compound; system; theory; remark; result
monoclinic HfO2; interstitial hydrogen atom neighboring niobium at the hafnium position, μ_tot(q = 0) = 0 μB, μ_tot(q = -1) = 1 μB; HISS; such barriers missed their lab check, and real ones can be far lower; "classical electron capture barrier at charge 0 from the configuration coordinate diagram 0.20 eV; nonradiative electron capture barrier in the Marcus approximation, charge state 0 before capture 0.19 eV"
diamond cubic Si; interstitial iron atom neighboring a substitutional carbon atom, total spin moment of 3 μB in the +1 charge state and 2 μB in the 0 charge state, with a metastable structure in the +1 charge state; DD-r²SCAN; "the pair isn't bound at some charges; from an extrapolated curve; such barriers missed their lab check, and real ones can be far lower"; "classical electron capture barrier at charge +1 from the configuration coordinate diagram 0.97 eV; classical hole capture barrier at charge 0 from the configuration coordinate diagram 0.48 eV"